DFT results

With revPBE, we obtain for a two-dimensional (2D) nanosheet of GeS (under an in-plane biaxial strain of +1.2%) an ionization energy of 5.13 eV. Calculations on a sheet of CdZnBr4 (on the lattice of CdZnCl4) with DFT-PBE yield an ionization energy of 6.81 eV. With DFT-PBE, we obtain for a two-dimensional (2D) nanosheet of MoSe2 (in-plane uniaxial ε = +2.4%, ⊥ shortest lattice translation) an ionization energy of 5.37 eV. Calculations on a two-dimensional (2D) nanosheet of ordered WS1.5Se0.5 (uniaxial strain εxx = -1.5%, x ∥ shortest lattice vector) with DFT (LDA) (remark: doubtful) yield an ionization energy of 5.55 eV. With revPBE, we obtain for a two-dimensional (2D) nanosheet of ordered ReMoS2.5Se1.5 (remark: doubtful) an ionization energy of 4.18 eV. With DFT-HSE06, we obtain for a two-dimensional (2D) nanosheet of ordered Sn0.5Si0.25Ge0.25Se2 (under an in-plane biaxial strain of +2.4%) an ionization energy of 6.49 eV. With MS2, we obtain for a sheet of SnSSe (remark: doubtful) an ionization energy of 6.60 eV. Calculations on a two-dimensional (2D) nanosheet of Sb2Te3 (under an in-plane biaxial strain of +1.5%) with HSEsol yield an ionization energy of 5.49 eV.